Calculated properties

At the B2GP-PLYP-D3(BJ)//ωB97X-D3(BJ) level, Rh(SiH₃)(CO)₃(g) dissociating to Rh(SiH₃)(CO)₂(g) and CO(g) (remark: not checked against measurements) shows a bond dissociation energy at 0 K of 1.37 eV. At the ωB97M-V//ωB97X-D3(BJ) level, the dissociation of COS into CO and S in the gas phase (remark: not checked against measurements) shows a bond dissociation energy at 0 K of 3.20 eV. At the PBE0-D3(BJ)//ωB97X-D3(BJ) level, the dissociation of GeH₂(AsH₃) into GeH(AsH₃) and H in the gas phase (remark: not checked against measurements) shows a bond dissociation energy at 0 K of 2.82 eV. According to ωB97M-V//ωB97X-D3(BJ), the dissociation of HfCl₄(NH₃) into HfCl₃(NH₃) and Cl in the gas phase (remark: not checked against measurements) has a bond dissociation energy at 0 K of 5.18 eV.